Calculated properties

## PbCuAgGeS3Se (space group P1)
GGA-PBEsol results
transverse sound velocity vt of the polycrystalline aggregate: 1.645 km s⁻¹
Debye temperature ΘD from the average sound velocity: 195.3 K

## PtGdMgGe2 (space group No. 119)
HSE results
transverse sound velocity vt of the polycrystalline aggregate: 2.536 km s⁻¹
Debye temperature ΘD from the average sound velocity: 315.4 K

## GaInN2 (space group No. 115)
GGA-PBEsol results
transverse sound velocity vt of the polycrystalline aggregate: 3.336 km s⁻¹
Debye temperature ΘD from the average sound velocity: 467.9 K

## Rb3Cs3Cl2Br4 (space group No. 5)
HSE12 results
transverse sound velocity vt of the polycrystalline aggregate: 1.381 km s⁻¹
Debye temperature ΘD from the average sound velocity: 130.0 K

## NaAgS (space group Cmme)
r²SCAN results
transverse sound velocity vt of the polycrystalline aggregate: 1.481 km s⁻¹
Debye temperature ΘD from the average sound velocity: 172.7 K

## Cd4MgTe3S2 (space group No. 8)
PET-OMat-S (machine-learned potential) results
transverse sound velocity vt of the polycrystalline aggregate: 1.721 km s⁻¹
Debye temperature ΘD from the average sound velocity: 182.2 K

## Al4As3Sb (space group P3m1)
SG4 results
transverse sound velocity vt of the polycrystalline aggregate: 2.927 km s⁻¹
Debye temperature ΘD from the average sound velocity: 335.9 K

## SnCuScS3 (space group No. 11)
GGA-PBEsol results
transverse sound velocity vt of the polycrystalline aggregate: 2.199 km s⁻¹
Debye temperature ΘD from the average sound velocity: 274.9 K